Simulation summary

r2SCAN-D4/SMD//B3LYP-D4 run on H3PO4-mediated Ge–O cleavage of GeF3-OSiH3 in water (cluster model for the oxide of SiGe), 3 further explicit waters, etchant at 1 mol/L, associative path (remark: this method missed its lab check) finished: Gibbs energy of the fifth transition state relative to the separated reactants (Ge-O breaks, 25 °C) = -9.6 kJ/mol, Gibbs energy of the product complex relative to the separated reactants (25 °C) = -29.8 kJ/mol
r2SCAN+rVV10//rev-vdW-DF2 run on Ti(CH3NCH2) on Si/Ti-terminated Ti5Si3(0001) (remark: the same calculation in rev-vdW-DF2 missed its lab check; run without spin, with rev-vdW-DF2's change with spin added) finished: formation energy (against Ti(s), CH4(g), NH3(g) and H2(g)) = 0.20 eV
r2SCAN+rVV10 run on Si(100)-(2×1), with one OH and one H on each dimer, and every OH on the same side of the row, band of the rock of CH2 bonded to C and N (mixed with the rock of CH3 bonded to C; the lower in wavenumber of 2 such; 3 modes per cell) at the reacting site after the step O-H* + Hf(NEtMe)4 → O-Hf(NEtMe)3* + HNEtMe, 1.2 nm² cell (remark: the product may have lower forms) finished: harmonic wavenumber (intensity-weighted mean) = 802 cm-1, harmonic wavenumber with D in place of H = 591 cm-1
DFT (r2SCAN) run on B6 Ni12 Y1 (space group R-3m, No. 166), r2SCAN structure finished: ballistic conductance per area (across the (0001) plane) = 0.584 ×10¹⁵ S/m², ballistic conductance per area (across the (10-10) plane) = 0.525 ×10¹⁵ S/m², ballistic conductance per area (across the (11-20) plane) = 0.516 ×10¹⁵ S/m², ballistic conductance per area (across the (10-11) plane) = 0.548 ×10¹⁵ S/m²
TASK run on H_i near the Al2O3/4H-SiC(0001) interface, 4.8 Å into the 4H-SiC from interface 2, the C face, (000-1), of 4H-SiC against Al2O3, bonded to 1 C + 1 Si at charge +1, bonded to 3 Si at charge -1 (remark: one site in one model; shallow levels aren't counted) finished: stable charge with the Fermi level at the VBM of 4H-SiC = 1 e, stable charge with the Fermi level at the CBM of 4H-SiC = -1 e
r2SCAN-D4//ωB97X-D3(BJ) run on gaseous CFCl2, name: dichlorofluoromethyl radical (remark: not checked against measurements) finished: vertical ionization energy = 9.19 eV, vertical electron affinity = 0.43 eV, anion vertical detachment energy = 3.11 eV
r2SCAN-D4/SMD//B3LYP-D4 run on Ta-N bond-breaking reaction in wet etching of an oxidized tantalum nitride surface (modeled as the cluster TaO(OH)2-NHTaO(OH)2) by aqueous OH⁻, 3 further explicit waters, etchant at 1 mol/L, hydrolysis (remark: this method missed its lab check; includes the metal's uptake of water; the metal may hold too few waters; forms with a further bridge, which can be much lower, were left out) finished: Gibbs energy of the reactant complex relative to the separated reactants (25 °C) = -149.4 kJ/mol, Gibbs energy of the transition state relative to the separated reactants (Ta-N breaks, 25 °C) = -121.1 kJ/mol, Gibbs energy of the product complex relative to the separated reactants (25 °C) = -159.0 kJ/mol
PBEsol ΔSCF on HSE06 geometries run on Al2O3 on Si(001), O atom (bonded to 1 Si at 1.63 Å and 1 Al at 1.73 Å with an angle of 161°; 3.3 Å from the defect's centre; 1.2 Å into the amorphous Al2O3 from the interface) at a Si dangling bond (backed by three Si) (charge -1; 0.2 Å into the Si from the interface) in a stack (remark: atoms' shifts narrowly missed their lab check; one small model of the interface) finished: core-level O 1s binding-energy shift (relative to the same atom without the defect) = -0.45 eV, initial-state part of the O 1s shift (relative to the same atom without the defect) = -0.43 eV, final-state (screening) part of the O 1s shift (relative to the same atom without the defect) = -0.02 eV
DFT (PBEsol) run on perovskite-type BaTiO3, (110) film at -2% biaxial strain, space group Amm2, pseudocubic axes a ≤ b (remark: not checked against measurements; the cell is polar, so this may be a frozen ferroelectric's response) finished: ionic polarization from formal charges = 20.3 μC/cm²
ωB97M-V/SMD//B3LYP-D4 with 12 explicit outer waters plus a DLPNO-CCSD(T) correction found without them run on C2H4NO2⁻ binding to [Ga(H2O)6]³⁺ in water to give [Ga(C2H4NO2)(H2O)4]²⁺ with release of 2 H2O, ligand, in any protonation state: acetohydroxamate (remark: the same calculation in ωB97M-V/SMD missed its lab check; the method's mean absolute error on like measurements is 2.3 log units) finished: log10 of the binding constant at 25 °C = 13.8
RPBE-D3//r2SCAN+rVV10 run on α-cristobalite SiO2(101) with 4.9 F per nm² and adsorbed H2S, coverage 0.61 per nm², intact (remark: not checked against measurements) finished: adsorption energy (negative if bound) = -0.22 eV
hybrid DFT (HSE06) run on InGaZnO4 (IGZO) (space group P2/m, No. 10), V_Ga–Al_Ga pair, Ga and Zn ordered in rows, charge -2, spin 1/2, about Cs symmetry, nucleus: O with 1 Al at 1.81 Å and 2 Zn at 1.90 Å, 2.57 Å from the atom with the most spin finished: isotropic ¹⁷O hyperfine coupling a = -29.4 MHz, axial ¹⁷O hyperfine coupling b (A∥ = a + 2b) = -23.9 MHz, quadrupole coupling eQVzz/h of ¹⁷O = 3.17 MHz, field-gradient asymmetry η = 0.71, net spin on the atom (in its Voronoi cell) = 0.143 electrons, net s spin on the atom (in its PAW sphere) = 0.005 electrons
HSE06-D3(BJ)//r2SCAN+rVV10 run on uncovered AlN (10-10) crystal face, etch step *AlBr + HBr(g) → *AlBr-Br + H (on 1 N) (HBr splitting its H-Br bond; once the site has reacted with 1 HBr), 0.93 nm² cell (remark: not checked against measurements; a barrierless path may exist) finished: activation barrier (from an intermediate) = 0.24 eV, transition-state energy (relative to the separated reactants) = -0.83 eV
harmonic transition-state theory on optB88-vdW//rev-vdW-DF2 run on the reaction MoCl5* + Si* → MoCl4* + SiCl* on Mo(110) precovered with 10.7 Si per nm², 1.12 nm² cell (remark: the same calculation in rev-vdW-DF2 missed its lab check on clean surfaces' barriers; an adsorbed state may be short-lived; it may split as it lands; the saddle has no imaginary mode on a rigid slab; the barrier may be too low, as DFT didn't follow the whole path; DFT didn't follow the whole path; may be too fast, as any rise to the separated fragments isn't counted) finished: log10 of the forward rate constant in s⁻¹ (200 °C, per site at unit coverages) = 6.7, log10 of the forward rate constant in s⁻¹ (300 °C, per site at unit coverages) = 7.6, log10 of the forward rate constant in s⁻¹ (400 °C, per site at unit coverages) = 8.1
optB88-vdW//PBE0-D3(BJ) run on gas-phase reaction MoO2F → MoOF + O (remark: not checked against measurements) finished: reaction enthalpy at 298 K = 674.2 kJ/mol
ωB97X-D3(BJ) run on gaseous Fe(CO)3(NMe3)⁻, doublet, anion of: tricarbonyl(trimethylamine)iron finished: shortest Fe-C distance (center to ligand) = 1.762 Å, longest Fe-C distance (center to ligand) = 1.772 Å, Fe-N distance = 2.138 Å, smallest C-Fe-C angle = 100 degrees, largest C-Fe-C angle = 119 degrees, smallest C-Fe-N angle = 108 degrees
rev-vdW-DF2 run on clean ruthenium (0001) surface, ordered monolayer of the thiol C6H6S (R-SH → RS* + ½ H2, R = phenyl), 3.97 molecules per nm², 2 per cell (remark: this kind of calculation missed its lab check; such changes were mostly too negative) finished: change in work function on coating = -2.12 eV
r2SCAN-D4//ωB97X-D3(BJ) run on O⁻ formation from gaseous SnOBr2 by electron-induced ion-pair dissociation, leaving SnBr2⁺ (remark: not checked against measurements) finished: thermochemical threshold energy at 0 K = 10.42 eV
optB88-vdW//rev-vdW-DF2 run on the reaction O2* → 2 O* on Ni-terminated δ-Ni2Si(100) (axes b < a < c) (remark: not checked against measurements) finished: reaction energy (each species adsorbed separately) = -3.63 eV
HSE06 on r2SCAN geometries run on amorphous In-Ga oxide (In:Ga = 1:2), O atom (bonded to 1 In and 2 Ga; 3.57 Å from the defect) at interstitial H (charge -1; as a hydroxyl; nearest metals Ga at 2.4 Å, In at 2.5 Å, In at 2.8 Å, Ga at 2.9 Å and Ga at 3.0 Å) (remark: such values missed their lab check; a learned potential made the glass; it may ionize in a larger cell; metals trap two of the electrons, and in HSE06 such forms are almost never as stable as charge +1) finished: quadrupole coupling C_Q of ¹⁷O = -5.30 MHz
HSE06 on r2SCAN geometries run on amorphous oxide with a metal composition of In:Ga:Zn = 1:4:1, In atom (neighbours O at 2.06, 2.11, 2.14, 2.19, 2.23 and 2.49 Å; nearest metal Ga at 3.07 Å; 3.96 Å from the defect) at an O vacancy (charge +1; the missing O was bonded to 2 Ga; nearest metals Ga at 1.9 Å, Ga at 2.4 Å, Zn at 2.7 Å, Ga at 2.9 Å and Zn at 3.0 Å) (remark: not checked against measurements; a learned potential made the glass; this method's Ga and In couplings were 30 to 70% too small in two measured radicals; the isotropic part lacks core polarization; this form is never the stable one in HSE06) finished: isotropic ¹¹⁵In hyperfine coupling = 80.9 MHz, principal ¹¹⁵In hyperfine value (smallest in size) = 79.7 MHz, principal ¹¹⁵In hyperfine value (middle in size) = 79.8 MHz, principal ¹¹⁵In hyperfine value (largest in size) = 83.3 MHz
ωB97M-V//ωB97X-D3(BJ) run on gas-phase dissociation dmap⁻ → (CH3)2NCH2CHCH3⁻ + O, parent molecule: 1-dimethylamino-2-propoxyl radical (remark: not checked against measurements) finished: dissociation energy at 0 K = 5.80 eV
r2SCAN+rVV10//rev-vdW-DF2 run on reaction CH3NH* → CH3N* + H* on Si-terminated ZrSi2(021) (axes c < a < b) (remark: not checked against measurements) finished: reaction energy (each species adsorbed separately) = -0.05 eV
hybrid DFT (HSE06) run on Pd3In (space group Pm-3m) (remark: not checked against measurements) finished: ballistic conductance per area (across the (001) plane) = 0.664 ×10¹⁵ S/m², ballistic conductance per area (across the (110) plane) = 0.673 ×10¹⁵ S/m², ballistic conductance per area (across the (111) plane) = 0.667 ×10¹⁵ S/m², ballistic conductance per area (mean over all planes) = 0.664 ×10¹⁵ S/m²
hybrid DFT (HSE06) run on C1 La3 Tl1 (space group Pm-3m, No. 221), r2SCAN structure finished: mean Fermi velocity = 3.37 ×10⁵ m/s
DFT (r2SCAN) run on hcp Ru(0001)/MnP-type PdSi(010) interface, listed from the bottom up, matched at 16:3 surface cells, strained by up to 1.6%, each crystal's close-packed rows turned from the last one's by 9° (remark: an idealized interface; a lower structure may exist) finished: net Bader charge per area of the lower Ru = -2.0 e/nm², net Bader charge per area of the upper PdSi = 2.0 e/nm²
ωB97M-V//ωB97X-D3(BJ) run on gaseous ZnMePh, name: methyl(phenyl)zinc finished: C 2p share of the orbital emptied by vertical ionization = 98 %, root-mean-square radius of the orbital emptied by vertical ionization = 1.8 Å
B3LYP-D4/C-PCM run on aqueous cleavage of the Si-O bond of Si(CH=CH2)(OH)2-OSiH3 (a cluster model of a low-k film or a silane's monolayer) by HF2⁻, 3 further explicit waters, etchant at 1 mol/L, associative path (remark: this method missed its lab check) finished: Gibbs energy rise at 25 °C (between the two points that set ωB97M-V's barrier) = 63.9 kJ/mol
r2SCAN on r2SCAN+rVV10 geometries run on bare Ir(111) surface, surface Ir atom (bonded to 9 Ir, and to C and W of the adsorbate; 0.2 Å above the adsorbate-free surface's top heavy atom) beside reacted W(CO)6 (split into C4O4W (on Ir) and 2 × CO (on Ir)), coverage 0.98 per nm² (remark: other products may be lower) finished: Bader charge of Ir (ground state) = -0.05 e, Bader charge of Ir (with the core hole, counting its charge) = -0.20 e
r2SCAN+rVV10 run on antipolar Pbca-Hf0.5Zr0.5O2 with 6.25% of the host cations replaced by titanium, clamped to the polar phase's (111) plane at +1% biaxial strain, in its own lowest orientation, one quasi-random Hf15Zr15Ti2O64 cell (remark: not checked against measurements) finished: energy relative to the polar Pca21 film = -5.4 meV per formula unit
DLPNO-CCSD(T)/CBS//B3LYP-D4 plus ωB97M-V/SMD solvation with no outer waters run on ligand-exchange equilibrium [AsO2(OH)2]⁻ + C4H6O6 ⇌ [As(C4H3O6)(OH)3]⁻ + H2O in water, ligand, in any protonation state: L-tartrate (remark: not checked against measurements, and ωB97M-V/SMD's mean absolute error on binding constants is 8.1 log units) finished: log10 of the equilibrium constant at 25 °C = -0.1
rev-vdW-DF2 on r2SCAN+rVV10 geometries run on one Co atom on free-standing monolayer 1H-MoSe2 with one Se vacancy in the upper face (remark: not checked against measurements) finished: barrier to pass through the sheet from where it lands (from above) = 2.12 eV, barrier to pass through the sheet from where it lands (from below) = 0.45 eV